{"compound": "reaction NiCp(NO)(g) + 5 HCOOH(g) → Ni(s) + 10 CO(g) + 15/2 H2(g) + NO(g)", "method": "rev-vdW-DF2", "remark": "this method missed its lab check, putting depositions too far uphill", "reaction energy (electronic) [eV]": 12.70, "reaction free energy ΔG(T = 200 °C, p_i = 1 bar for each gas) [eV]": 2.33, "reaction free energy ΔG(T = 300 °C, p_i = 1 bar for each gas) [eV]": 0.59, "reaction free energy ΔG(T = 400 °C, p_i = 1 bar for each gas) [eV]": -1.16}
{"compound": "reaction Zr(N(CH3)2)3Cp(g) + 2/3 Si3H8(g) → ZrSi2(s) + 3 CH3NCH2(g) + 5/2 C2H4(g) + 5/3 H2(g)", "method": "r2SCAN+rVV10//rev-vdW-DF2", "remark": "this method missed its lab check, putting depositions too far uphill", "reaction energy (electronic) [eV]": 4.04, "reaction free energy ΔG(T = 200 °C, p_i = 1 bar for each gas) [eV]": 0.08, "reaction free energy ΔG(T = 300 °C, p_i = 1 bar for each gas) [eV]": -0.69, "reaction free energy ΔG(T = 400 °C, p_i = 1 bar for each gas) [eV]": -1.45}